Formula	Method	Remark	Result
single W adatom on Ta(110) with Cr in a quarter of its top layer	transition-state theory on r²SCAN+rVV10 with PBEsol's prefactor	not checked against measurements; the added element's arrangement is assumed	single-path hopping rate in the most favourable direction at 25 °C 5e-17 s⁻¹; single-path hopping rate in the most favourable direction at 100 °C 2.8e-11 s⁻¹; single-path hopping rate in the most favourable direction at 250 °C 0.00010 s⁻¹; single-path hopping rate in the most favourable direction at 400 °C 0.44 s⁻¹
one Na atom adsorbed on O-covered TiN(111) (1 ML O at the positions of the next N plane)	transition-state theory on RPBE with r²SCAN+rVV10's prefactor	the same calculation in r2SCAN+rVV10 missed its lab check on barriers; an idealized termination; only a scale, as the barrier is under 3 kT	single-path hopping rate in the most favourable direction at 250 °C 2.4e+11 s⁻¹; single-path hopping rate in the most favourable direction at 400 °C 4.4e+11 s⁻¹
single Hf adatom on monolayer WSe$_{2}$	transition-state theory on PBEsol with r²SCAN+rVV10's prefactor	the same calculation in r2SCAN+rVV10 missed its lab check on barriers; the adatom is metastable, as it's lower once it enters or rearranges the surface	single-path hopping rate in the most favourable direction at 25 °C 0.49 s⁻¹; single-path hopping rate in the most favourable direction at 100 °C 210 s⁻¹; single-path hopping rate in the most favourable direction at 250 °C 210000 s⁻¹; single-path hopping rate in the most favourable direction at 400 °C 9.5e+06 s⁻¹
single Ir adatom on 1.5% biaxially tensile-strained Pt(111)	transition-state theory on RPBE with PBEsol's prefactor	not checked against measurements; functionals disagree on its spin	single-path hopping rate in the most favourable direction at 25 °C 16000 s⁻¹; single-path hopping rate in the most favourable direction at 100 °C 770000 s⁻¹; single-path hopping rate in the most favourable direction at 250 °C 6.2e+07 s⁻¹; single-path hopping rate in the most favourable direction at 400 °C 7.1e+08 s⁻¹